First-principles data

Calculations on rhombohedral CeHI2 (space group R3m, rhombohedral) with mTASK yield a magnetic moment of 0.25 μ_B/atom.

Calculations on monoclinic Ti3Co2PtSi3 (space group Cm, monoclinic) (under uniaxial strain of +3% in the [001] direction) with r2SCAN meta-GGA yield an atomic volume of 15.0 A^3/atom.

Calculations on monoclinic Ca5BiPO2 (space group Cm, monoclinic) with r2SCAN meta-GGA (remark: doubtful) yield a harmonic mean of the directional hole effective masses of 0.591 mₑ.

With DFT (PBEsol), we obtain for tetragonal Sr2HfNiO6 (space group P4/mmm, tetragonal) ((110)-plane biaxial strain: -2.25%) a magnetic moment of 0.02 μ_B/atom.

With DFT (PBEsol), we obtain for Co5NiCu (space group I4mm) a magnetic moment of 1.23 μ_B/atom.

As measured, AgInSe2 (chalcopyrite, I-42d) has a density of 5.8 g/cm³. With r2SCAN meta-GGA, we obtain for CuAu-ordered silver indium diselenide a theoretical density of 5.642 g/cm^3 and a mean NN distance of 2.625 angstrom.

Calculations on cubic Be3PbS4 (space group P-43m, cubic) with HSE06 hybrid DFT yield a calculated minimum vertical band gap of 2.202 eV.

With rMS-RPBEl, we obtain for tetragonal LaTa2Sn2 (space group I4/mmm, tetragonal) (in the LaTa2Ge2 lattice) a density of states within about 0.2 eV of the Fermi energy of 0.340 states/eV per atom.

With HSE06+D3(BJ), we obtain for triclinic C6H4ClNO2 (space group P1, triclinic) (pressure: 2 GPa) (remark: without LO-TO splitting) a maximum zone-center phonon frequency (no LO-TO splitting) of 3264 1/cm.

With DFT (PBEsol), we obtain for Li2NbVS4 (space group P-6m2) an a-axis lattice constant of 3.268 angstrom, a lattice constant c of 12.69 angstrom, a theoretical density of 4.045 g/cm^3 and a mean NN distance of 2.440 angstrom.

Calculations on Fr3RbAg4 (space group Pmmm) with HSE06 hybrid DFT yield an atomic volume of 47.5 A^3/atom.

Calculations on cubic ScNi2 (space group Fd-3m, cubic) (under uniaxial strain of +1% in the [001] direction) with PET-OMAD-S (machine-learned potential) yield a strain energy per atom of 0.570 meV atom⁻¹ and a uniaxial normal stress (compression negative) of 1.390 GPa.